Computed values

According to PBEsol, the band of the torsion of OH bonded to Hf (one mode per cell) at the reacting site before the step Hf-O-H* + Ti(OMe)4 → Hf-O-Ti(OMe)3* + MeOH (earlier: HfCl4 binds at O-H and loses Cl as HCl, then H2O replaces the grafted group's Cl with OH, releasing HCl (three times)) on hydroxylated (101) face of α-cristobalite SiO2 with 4.9 OH nm⁻² present as single silanols (computational cell 1.6 nm² in area) (remark: not checked against measurements; less sure, as it couples to atoms that were held) has an infrared intensity per cell for polarization perpendicular to the surface of 12 km/mol.

At the rev-vdW-DF2 level, the reaction TiI4(g) + 4 SiH3CH3(g) → TiSi2(s) + 2 SiI2(g) + 4 H2(g) + 4 CH4(g) (remark: this method missed its lab check, putting depositions too far uphill) shows an electronic energy change of the reaction, ΔE of 1.26 eV, a Δ_rG at 200 °C, p_i = 1 bar for every gas of -1.45 eV, a Δ_rG at 300 °C, p_i = 1 bar for every gas of -2.00 eV and a Δ_rG at 400 °C, p_i = 1 bar for every gas of -2.55 eV.

At the r²SCAN + harmonic transition-state theory level, I migration by the interstitial mechanism in Ni2Al3 in P-3m1 (at rest I takes a site of Al and pushes that atom out, in the slowest direction, within the (001) plane) (remark: not checked against measurements; the lowest interstitial has a host atom off its site, which may take a high barrier to reach; in the undisturbed crystal it would dissolve less, bind to vacancies much more strongly and perhaps move faster; one saddle of the network is mostly a move of host atoms, with an assumed prefactor; most of the impurity would be trapped at vacancies, so a measured diffusivity would be lower; reaching this path from the most stable site may cost more) shows a log10 of the diffusion coefficient in m²/s at 100 °C of -28.2, a log10 of the diffusion coefficient in m²/s at 400 °C of -18.8, a log10 of the diffusion coefficient in m²/s at 800 °C of -14.4, an Arrhenius activation energy E_a of diffusion at 400 °C of 1.56 eV and a log₁₀ of the diffusivity prefactor in m²/s at 400 °C of -7.1.

At the ωB97M-V/SMD//B3LYP-D4 level, the first intermediate in the aqueous cleavage of the Ti-N bond of TiF3-NHTi(OH)3 (a cluster model of the oxidised surface of a nitride of Ti) by HO2⁻ (keeping its O-O bond) (3 further explicit waters, etchant at 1 mol/L, a path on which the metal first binds the new group; at this point: with the bond whole and a new group other than water on the metal) shows a Wiberg bond index of the Ti–N bond to the leaving group of 0.50, a charge of the central Ti in Knizia's intrinsic atomic orbital scheme of 1.60 e and an IAO charge on the leaving N of -0.96 e.

According to r²SCAN, an O atom (bonded to 3 Zn; 3.16 Å from the defect) at interstitial H (charge -1; as a hydroxyl; nearest metals Ga at 2.4 Å, Zn at 2.6 Å, Zn at 2.7 Å, Zn at 2.8 Å and Zn at 2.8 Å) in amorphous GaZnO_x (Ga/Zn = 1/5) (remark: such values missed their lab check; a learned potential made the glass; metals trap two of the electrons, and in HSE06 such forms are almost never as stable as charge +1; includes a lasting rearrangement of the glass) has a nuclear quadrupole coupling constant C_Q of ¹⁷O of 3.97 MHz and an electric-field-gradient (EFG) asymmetry η of 0.28.

At the r²SCAN with a full core hole level, an O atom (neighbours In at 2.14 Å (which has 5 O), In at 2.19 Å (6 O), In at 2.28 Å (6 O)) in amorphous InGaO_x (In/Ga = 3/1) (undefected host, quenched structure no. 6, broadening width 1 eV, energies corrected to reproduce the experimental peak in ZnO) (remark: such values missed their lab check; a learned potential made the glass) shows an O K-edge absorption threshold (taken at a cross-section of 0.25 Mb) of 531.09 eV, a center of mass of the O K-edge XAS spectrum between 528 and 548 eV of 537.56 eV, a location of the 1st of 2 maxima in the O K-edge absorption cross-section of 533.6 eV and an O K-edge photoabsorption peak location (no. 2 of 2) of 537.5 eV.

At the DD-r²SCAN level, F on C's site next to a vacancy of C in 4H-SiC in P63mc (on the quasi-cubic site of C and the quasi-cubic site of C, net spin 0 μB at charge +1 and 1 μB at charge 0, in a metastable form at charge +1) (remark: one vibration describes it poorly; such values missed their lab check) shows a Huang–Rhys factor in charge state +1, starting from the geometry of charge state 0 of 21, an effective phonon energy ħΩ in charge state +1, along the +1/0 configuration coordinate of 30 meV, a Huang–Rhys factor in charge state 0, starting from the geometry of charge state +1 of 15, an effective phonon energy ħΩ in charge state 0, along the +1/0 configuration coordinate of 40 meV and an emission linewidth at 0 K for hole capture by the 0 charge state of 0.32 eV.

At the r²SCAN+rVV10 level, SiMe3(NMe2) adsorbed on bare GaSb(110) (coverage 0.63 per nm², intact) shows a distortion energy of the surface on adsorption of 0.38 eV, a deformation energy of the adsorbate of 0.27 eV, an interaction energy of the deformed adsorbate and surface of -1.67 eV and a non-local van der Waals contribution to the adsorption energy of -0.49 eV.

According to PBEsol, Zr (zirconium) in P63/mmc, hexagonal has a unit-cell parameter a of 3.187 Å and a c-axis length of 5.115 Å.

At the HSE06 ΔSCF on r²SCAN+rVV10 geometries level, an S atom (in SH; bonded to H, and to 2 La of the surface; accepting an H bond from O) of the adsorbed product of the step OH* + H2S → SH* + H2O on hydroxylated h-La2O3(0001) with 10.0 OH nm⁻² (at a coverage of 0.83/nm²) (remark: its lab check passed, but had no case like this; one of several forms of this termination; the surface is metastable, as it has a lower form; the product may have lower forms; a little less sure, as it converged slowly) shows a S 2p3/2 core-level binding energy (CLBE, from the surface's pre-adsorption vacuum level, aligned to one measured peak) of 165.33 eV.

At the PBEsol ΔSCF on HSE06 geometries level, a Zn atom (bonded to 4 O at 1.92 to 2.19 Å; 3.3 Å from the defect's centre; 6.2 Å into the amorphous InGaZnO4 from the interface) at an O vacancy with added 2 H (charge +4; 6.0 Å into the amorphous InGaZnO4 from the interface) in a stack of amorphous InGaZnO4 capped with amorphous SiO2 (remark: atoms' shifts narrowly missed their lab check; one small model of the interface; includes a wider rearrangement of the stack; an unsure alignment; the passivant doesn't stay bonded at the defect) shows a Zn 2p binding energy shift with respect to the same atom without the defect of 0.98 eV, a Zn 2p core-level shift in the initial-state approximation, with respect to the same atom in the absence of the defect of 1.02 eV and a final-state contribution to the Zn 2p core-level shift relative to the same atom without the defect of -0.04 eV.

According to rev-vdW-DF2, the band of the symmetric Ge-H stretch of GeH2 bonded to two Ge (one mode per cell) at the reacting site after the step Ge2H6(g) → Ge2H5* + H* (at the two atoms of one dimer (bare Ge and bare Ge)) on (2×1) Si(001) with H termination everywhere else (computational cell 2.4 nm² in area) (remark: the product may have lower forms) has a harmonic normal-mode frequency of 2017 cm-1.

At the r²SCAN level, an In atom (neighbours O at 2.05, 2.16, 2.19, 2.21, 2.36 and 2.60 Å; nearest metal Zn at 3.18 Å; 4.51 Å from the defect) at an O vacancy with one H 3.1 Å away (charge 0; as H on metal; the missing O was bonded to 2 In and 2 Ga; the metals nearest to the vacant site are Zn at 2.2 Å, In at 2.2 Å, In at 2.3 Å, In at 2.5 Å and Ga at 3.6 Å) in amorphous oxide with a metal composition of In:Ga:Zn = 3:2:1 (remark: not checked against measurements; a learned potential made the glass; it may ionize in a larger cell; this method's Ga and In couplings were 30 to 70% too small in two measured radicals; the isotropic part lacks core polarization; this form is never the stable one in HSE06) shows an isotropic hyperfine constant A_iso of ¹¹⁵In of 353 MHz, a ¹¹⁵In A-tensor principal value (smallest by absolute value) of 351 MHz, a principal ¹¹⁵In hyperfine coupling constant of intermediate magnitude of 351 MHz and a strongest principal hyperfine coupling to the indium-115 nucleus of 358 MHz.

According to HSE06 on r²SCAN geometries, a Ga atom (with a share of the trapped electrons; neighbours O at 1.86, 1.87 and 1.91 Å; nearest metal In at 2.60 Å; 4.75 Å from the defect) at interstitial H (charge -1; as a hydroxyl; nearest metals In at 2.4 Å, Ga at 2.6 Å, In at 2.8 Å, Ga at 3.1 Å and Ga at 3.3 Å) in amorphous InGaO_x (In/Ga = 1/1) (remark: such values missed their lab check; a learned potential made the glass; metals trap two of the electrons, and in HSE06 such forms are almost never as stable as charge +1) has a ⁷¹Ga C_Q of -9.0 MHz and an electric-field-gradient (EFG) asymmetry η of 0.55.

At the r²SCAN+rVV10 level, the reaction Br* + H* → HBr(g) (recombinative desorption) at an adatom and the nearest rest atom (Ge-Br and Ge-H) on otherwise clean Ge(111)-(2×2) with adatoms (slab model with a 1.66 nm² lateral cell) (remark: this method missed its lab check on barriers; no saddle was found) shows an energy barrier of 1.64 eV.

According to r²SCAN, an ordered alloy with platinum at a site fraction x = 1/16 on the molybdenum sublattice of Mo (molybdenum) in Im-3m, cubic (Mo15Pt cell in Pm-3m, no net charge, uniaxial-stress tension in [100], other stress components zero) has a transverse strain ε_⊥ orthogonal to [010] and the load under an applied tensile strain of 1% of -0.3 %, a transverse strain ε_⊥ orthogonal to [010] and the load under an applied tensile strain of 2.5% of -0.7 %, a transverse strain ε_⊥ orthogonal to [010] and the load under an applied tensile strain of 5% of -1.4 %, a transverse strain ε_⊥ orthogonal to [010] and the load under an applied tensile strain of 7.5% of -2.2 %, a transverse strain ε_⊥ orthogonal to [010] and the load under an applied tensile strain of 10% of -2.9 % and a transverse strain ε_⊥ orthogonal to [010] and the load under an applied tensile strain of 11.2% of -3.4 %.

According to LDA, perovskite BaZrO3 with 1 Si for Zr in 8 formula units (stress-free, space group P1, pseudocubic axes a ≤ b ≤ c) (remark: not checked against measurements) has a unit cell parameter a of 4.099 Å, a b of 4.099 Å, a c-axis length of 4.099 Å, a V/f.u. of 68.87 Å^3, a ⟨B–X–B⟩ angle (B = octahedral cation, X = bridging anion) of 172.0 ° and a maximum deviation from 90° of the angles between lattice vectors of 0.1 °.

According to HSE06 on r²SCAN geometries, an In atom (bonded to 5 O at 2.06 to 2.23 Å) in amorphous InZnO_x (In/Zn = 5/1) (pristine structure from quench run 7) (remark: such values missed their lab check, which had only other elements; a learned potential made the glass) has a ¹¹⁵In NMR quadrupolar coupling parameter C_Q of 190 MHz.

According to HSE06 on r²SCAN geometries, a Ga atom (bonded to 4 O; 3.79 Å from the defect) at an O vacancy (charge +2; the missing O was bonded to 3 Ga; nearest metals Ga at 1.8 Å, Ga at 2.0 Å, Ga at 2.3 Å, Ga at 2.5 Å and Ga at 3.2 Å) in amorphous InGaO_x (In/Ga = 1/5) (remark: such values missed their lab check; a learned potential made the glass; includes a lasting rearrangement of the glass) has a ⁷¹Ga C_Q of 15.3 MHz.

According to r²SCAN+rVV10, the band of the symmetric Si-C stretch of CH3 bonded to Ru and Si (one mode per cell) at the reacting site before the step SiMe3* → SiMe2* + Me* (earlier: SiMe3(NMe2) dissociates at its bond to NMe2) on clean Ru(0001) (computational cell 1.0 nm² in area) (remark: not checked against measurements) has an infrared intensity per cell for polarization perpendicular to the surface of 1.1 km/mol.

At the PBEsol level, antipolar orthorhombic (Pbca) HfO2 with Gd on 12.5% of the cation sites and compensating vacancies on 3.12% of the O sites (clamped to the polar phase's (111) plane at -2% biaxial strain, in its own lowest orientation, one quasi-random Hf28Gd4O62 cell) (remark: not checked against measurements) shows a relative energy with respect to the ferroelectric Pca2_1 film of 4.2 meV per formula unit.

At the r²SCAN level, an O atom (bonded to 1 Ga and 3 Zn; to 1 Ga and 2 Zn without the defect; 2.49 Å from the defect) at interstitial H (charge -1; as H on metal; nearest metals Zn at 1.7 Å, Ga at 1.7 Å, Ga at 2.7 Å, Zn at 2.8 Å and Zn at 3.1 Å) in amorphous GaZnO_x (Ga/Zn = 1/2) (remark: such values missed their lab check; a learned potential made the glass; usually not the lowest form at this charge) shows a nuclear quadrupole coupling constant C_Q of ¹⁷O of 2.92 MHz and an electric-field-gradient (EFG) asymmetry η of 0.46.

At the r²SCAN+rVV10 level, a C atom (in C2H6Al; bonded to 3 H and Al; C-Al 1.95 Å) of the adsorbed product of the step AlHMe2 → AlMe2* + H* on clean Co(0001) (at a coverage of 1.19/nm²) (remark: the product may have lower forms) shows a bond distance R(C–H) of 1.09 Å and a Δz above the uppermost heavy atom of the adsorbate-free surface of 3.6 Å.

At the HSE06 level, carbon interstitial near the heterointerface of an amorphous HfO2 film on amorphous InGaZn4O7 (1.1 Å into the amorphous InGaZn4O7 from interface 2, bonded to 3 O at charge +4, bonded to 1 In + 2 O at charge 0) (remark: one site in one model; one charge is only metastable; the glass itself may hold the carrier; includes a wider rearrangement of the stack; the defect moves or rebonds away from this site; not converged with the cell's size; an unsure charge correction; its depth differs with its charge; this method missed its lab check) shows an ε(+4/0) − E_VBM, a-InGaZn4O7 of 3.21 eV, a CTL (+4/0) depth below the a-InGaZn4O7 CBM of -0.73 eV, an ε(+4/0) − E_VBM, a-HfO2 of 3.23 eV and a CTL (+4/0) depth below the a-HfO2 CBM of 2.33 eV.

At the PBEsol ΔSCF on r²SCAN+rVV10 geometries level, a surface Ni atom (bonded to 2 H and 9 Ni; 0.1 Å above the adsorbate-free surface's top heavy atom) beside the adsorbed product of the step H2 → H* + H* (H2 dissociates at a bond to H) on bare Ni(111) (coverage 1.20 per nm²) (remark: the product may have lower forms; about the mean of a spin-split line) shows a Ni 2p3/2 CLS relative to the substrate component of -0.05 eV.

According to RPBE on r²SCAN geometries, a Pt_i center in NbC (niobium carbide) in Fm-3m, cubic (remark: not checked against measurements; the ideal crystal is unstable in this method; it pushes an atom of C off its site) has a heat of solution of Pt from bulk platinum of 7.02 eV.

At the ωB97X-D3(BJ) level, the gas-phase oxidative addition Ru(tmm)(CO)2 + GeH4 → RuH(GeH3)(tmm)(CO)2 (tmm: trimethylenemethane) shows a Hirshfeld stockholder charge of the first reactant's ruthenium atom of 0.34 e, a d(Ge–H) of the reacting bond in the second reactant of 1.53 Å, a MBO of the reacting Ge–H bond in reactant 2 of 0.96 and a net atomic charge of Ge in the second reactant from Hirshfeld analysis of 0.24 e.

At the r²SCAN level, polar orthorhombic (Pca21) ZrO2 with Ga on 3.12% of the cation sites and V on 3.12% of the cation sites (stress-free, one quasi-random Zr30GaVO64 cell, single domain, axis 1 the long one and 3 along the polarization as counted from fluorite) (remark: not checked against measurements) shows a piezoelectric coefficient e33 of -1.75 C/m2, a piezoelectric coefficient e31 of -2.65 C/m2, a piezoelectric coefficient e32 of -2.14 C/m2, a piezoelectric coefficient e15 of -0.51 C/m2 and a piezoelectric coefficient e24 of 0.82 C/m2.

At the PBEsol level, diffusion of the interstitial H along the coincidence interface of tetragonal MoSi2(110) with Ti-terminated TiN(111) (surface cell ratio 4:9, misorientation 0.1°, ε1 = 0.9% and ε2 = 0.6% in TiN) (remark: the same calculation in r2SCAN missed its lab check; an idealized interface) shows a diffusion barrier along [-111] of 0.99 eV, an E_a for in-plane migration perpendicular to [-111] of 0.99 eV, a lowest activation energy for migration along the boundary minus that in the bulk of 0.56 eV and a migration barrier in the easiest direction minus the bulk's, plus the segregation energy of -0.69 eV.

At the PBEsol on HSE06 geometries level, La on Hf's site next to Nb on Hf's site in monoclinic HfO2 in P21/c (charge +1, spin 1/2, about C1 symmetry, nucleus: Nb with 7 O at 1.87 to 2.27 Å, part of the defect, 4.62 Å from the atom with the most spin) shows a net unpaired spin inside the atomic Voronoi polyhedron of 0.000 electrons.

According to LDA, monoclinic P21/c ZrO2 doped with 12.5% Ce on the cation sites (in-plane cell vectors of the polar phase's (001) plane scaled by -2% biaxial strain, own orientation of lowest energy, one special quasi-random Zr28Ce4O64 cell) (remark: not checked against measurements; the monoclinic phase is strongly distorted) has a relative energy with respect to the ferroelectric Pca2_1 film of -4.9 meV per formula unit.

According to PBEsol ΔSCF on r²SCAN+rVV10 geometries, an O atom (in C2H3O2; bonded to C, and to In of the surface) of reacted acetic acid (split into C2H3O2 (on In) and H (on O)) on hydroxyl-terminated bixbyite In2O3(111) with 3.4 bridging OH groups per square nanometer (at a coverage of 0.56/nm²) (remark: not checked against measurements; other products may be lower) has an O 1s binding energy shift relative to O bonded to C in gas-phase AcOH of -2.09 eV.